- La6In2N, slab cut parallel to the (111) plane, around 12 Å in thickness, indices relative to the ordered structure's axes: PBEsol density of states N(E) averaged over approximately EF ± 0.2 eV 1.263 states/eV per atom
- Hf3Zr2S9Te, two-dimensional (2D) nanosheet: HSE06 E_vac − E_VBM 5.70 eV
- Zr2N2O (space group I4/mmm): HISS computed largest Eg near the Fermi energy 3.333 eV, computed energy gap between occupied and unoccupied states 3.333 eV
- Ca2Pd4Ge3Si (space group C222), La at the Ca position, substituted fraction x = 1/6: r2SCAN+SOC (remark: doubtful: it includes the strain energy of another functional's geometry) substitutional energy -0.92 eV
- Nb2MoNi (space group P4/mmm): PBEsol (remark: without LO-TO splitting) highest-frequency Γ mode without LO–TO splitting 251 cm-1
- Ti4AuGa3 (space group P4/mmm), In substituting for Ga (site 2 of 2), 1 in 12: r2SCAN substitutional energy 0.85 eV
- Au6Sn2Bi (space group C2/c), Sb at the Bi position, substituted fraction x = 1/4: r2SCAN density of states N(E) averaged over approximately EF ± 0.4 eV 0.362 states/eV per atom
- Cs2Pb2STe2 (space group C2/m): r2SCAN+SOC (remark: doubtful) harmonic mean of the directional hole effective masses 1.228 m_e
- Ca2AsH (space group Cmcm), Bi at the Ca position (12-fold site), substituted fraction x = 1/16: SevenNet-0+D3(BJ) (machine-learned potential) substitutional energy 2.01 eV
- YZnGe (space group P63/mmc), Al substituting for Zn, 1 in 12: r2SCAN lattice constant a 4.188 Å, length of lattice vector c 15.93 Å, average nearest-neighbor distance at the 3-coordinate dopant site 2.468 Å, relative change in mean atomic volume 0.186 %
- Ag7In3 (space group C2/m), (100) surface, 21.9 Å film: PBEsol surface energy 0.90 J m-2
- Mg14MnBi (space group P-6m2), neutral Mn-on-Mg antisite (next to 10 Mg and 2 Mn), 32-atom simulation cell, with respect to the elemental phases: r2SCAN+rVV10 (remark: doubtful: it includes the strain energy of another functional's geometry) E_form 0.30 eV